DFT results

At the LAK on r2SCAN geometries level, an O atom (bonded to 4 Zn; 3.85 Å from the defect) at interstitial H (charge +1; as a hydroxyl; nearest metals Ga at 2.4 Å, Zn at 2.5 Å, In at 2.9 Å, Zn at 2.9 Å and Zn at 3.0 Å) in InGaZnO4 in a low-density amorphous state at 5.24 g/cm³ (remark: such values missed their lab check; a learned potential made the glass; includes a lasting rearrangement of the glass) shows a C_Q(¹⁷O) of 1.26 MHz.